DFT results

We ran ωB97M-V//r2SCAN+rVV10 on the reaction Ga* + 3 F* + 2 CH3CN(g) → Ga vacancy + GaF3(CH3CN)2(g) at a top Ga atom (originally bonded to 5 F) on five-coordinate site of GaF3(01-12) (cell area 2.01 nm²) (remark: not checked against measurements) and found that its overall energy of reaction per atom etched is 2.94 eV.
When the reaction Zr* + 4 F* + 3 SiH4(g) → Zr vacancy + ZrH3F(g) + 3 SiH3F(g) at a top Zr atom (originally bonded to 6 F) on glassy ZrF4 (cell area 1.39 nm²) is calculated with r2SCAN+rVV10 (remark: this method missed its lab check on which materials etch; one site of one small amorphous model), the overall energy of reaction per atom etched is 6.61 eV.
We ran ωB97M-V//r2SCAN+rVV10 on the etch reaction ScF3(s) + Htfac(g) → ScF2(tfac)(g) + HF(g) (tfac = trifluoroacetylacetonate) of ScF3 bulk phase (Pm-3m) (remark: only r2SCAN+rVV10 has a lab check's verdict) and found that its overall energy of reaction per atom etched is 2.91 eV.
We ran rev-vdW-DF2//r2SCAN+rVV10 on the reaction Pb* + 2 F* + 2 Ga(NMe2)3(g) → Pb vacancy + Pb(NMe2)2(g) + 2 GaF(NMe2)2(g) at a top Pb atom (originally bonded to 7 F) on beta-PbF2 (111) (cell area 1.35 nm²) (remark: r2SCAN+rVV10 missed its lab check on which materials etch; may include a rearrangement of the surface; the vacancy's form may be peculiar to r2SCAN+rVV10) and found that its overall energy of reaction per atom etched is 3.58 eV.
We ran HSE06-D3(BJ)//r2SCAN+rVV10 on the etch reaction ZnF2(s) + en(g) → ZnF2(en)(g) (en = ethylenediamine) of bulk ZnF2 (P42/mnm) (remark: only r2SCAN+rVV10 has a lab check's verdict) and found that its overall energy of reaction per atom etched is 0.98 eV.
When the reaction Hf* + 4 F* + 3 HCOOH(g) → Hf vacancy + HfF(HCOO)3(g) + 3 HF(g) at a top Hf atom (originally bonded to 6 F; already out on the surface, 6.3 Å from its lattice site) on fluorinated monoclinic HfO2(-111), with 18.3 F per nm² (in a rebuilt form of the surface, 1.31 nm² cell) is calculated with r2SCAN+rVV10 (remark: this method missed its lab check on which materials etch; the surface has many rebuilt forms, and lower ones may exist; the surface is metastable, as it has a lower form), the overall energy of reaction per atom etched is 2.97 eV.
When the reaction Al* + 3 F* + 2 N2H4(g) → Al vacancy + AlF3(N2H4)2(g) at a top Al atom (originally bonded to 5 F) on five-coordinate site of α-AlF3(01-12) (cell area 1.92 nm²) is calculated with RPBE//r2SCAN+rVV10 (remark: not checked against measurements), the overall energy of reaction per atom etched is 1.12 eV.